{"compound": "low-density amorphous InGaZnO4 (5.24 g/cm³)", "system": "O atom (bonded to 1 Ga and 2 Zn; 3.24 Å from the defect) at an O vacancy holding one H (charge -1; as H on metal; the missing O was bonded to 1 In, 2 Ga and 1 Zn; nearest metals Zn at 1.6 Å, In at 2.0 Å, Ga at 2.3 Å, In at 3.2 Å and Ga at 3.4 Å)", "method": "r2SCAN", "remark": "not checked against measurements; a learned potential made the glass; it may ionize in a larger cell; metals trap two of the electrons, and in HSE06 such forms are almost never as stable as charge +1; without the cell's charged background, about 0.2 eV higher per unit of positive charge; with the core hole its sign may differ", "O 1s binding energy shift in the initial-state approximation, relative to the O mean in the pristine film [eV]": -0.10, "initial-state ΔBE(O 1s) vs. the same atom without the defect [eV]": -0.17}